Calculated properties

Calculations on the polar Pca2₁ phase of ZrO₂ with 6.25 cat.% Sc and compensating vacancies on 1.56% of O sites (in-plane cell vectors of the polar phase's (001) plane scaled by -2% biaxial strain, own orientation of lowest energy, one special quasi-random Zr₃₀Sc₂O₆₃ cell) with r2SCAN+rVV10 yield a mean Sc charge state from Bader partitioning, positive for electron loss of 2.11 e, a mean Zr charge state from Bader partitioning, positive for electron loss of 2.69 e and a mean O charge state from Bader partitioning, positive for electron loss of -1.35 e.
Calculations on the polar Pca2₁ phase of Hf₀.₅Zr₀.₅O₂ with 6.25 cat.% Sc and compensating vacancies on 1.56% of O sites (in-plane cell vectors of the polar phase's (001) plane scaled by -3% biaxial strain, own orientation of lowest energy, one special quasi-random Hf₁₅Zr₁₅Sc₂O₆₃ cell) with r2SCAN+rVV10 yield a mean Sc charge state from Bader partitioning, positive for electron loss of 2.11 e, a mean Hf charge state from Bader partitioning, positive for electron loss of 2.72 e, a mean Zr charge state from Bader partitioning, positive for electron loss of 2.68 e and a mean O charge state from Bader partitioning, positive for electron loss of -1.35 e.
With r2SCAN+rVV10, we obtain for monoclinic (P21/c) HfO2 with Sc on 6.25% of the cation sites and compensating vacancies on 1.56% of the O sites (clamped to the polar phase's (001) plane at -1% biaxial strain, in its own lowest orientation, one quasi-random Hf30Sc2O63 cell) a mean Sc charge state from Bader partitioning, positive for electron loss of 2.10 e, a mean Hf charge state from Bader partitioning, positive for electron loss of 2.71 e and a mean O charge state from Bader partitioning, positive for electron loss of -1.36 e.